Compound, Space group, Functional, Remark, ΔEf [eV per atom]
Nb2Ta2Zr3N7, R3m, GGA-PBE, -, -1.3
TiSnPb2O6, P4/mmm, GGA-PBE, -, -1.8
CdAu2SiSe4, I-4, GGA-PBEsol, -, -0.2
Cu2AgNi, P4mm, r²SCAN, -, 0.1
FeCuK2Br6, P4/mmm, GGA-PBEsol, doubtful: it includes the strain energy of another functional's geometry, -1.0
CrLi3P2O8, C2/m, PBE+U, -, -2.7
TiZr2Sr3O9, Cmmm, r2SCAN+rVV10, doubtful: it includes the strain energy of another functional's geometry, -3.6
Mo3Si3C5, Cm, r2SCAN+rVV10, doubtful: it includes the strain energy of another functional's geometry, 0.4